r²SCAN predicts that tantalum at an interstitial site in CaF2 (calcium fluoride) (Fm-3m) (lowest-energy state along the hop path) (remark: not checked against measurements) has a relaxation volume ΔV_rel of the +2 charge state, Fermi energy at the valence band edge of 20.6 Å^3 and a relaxation volume for q = +2, EF at the CBM of 42.1 Å^3.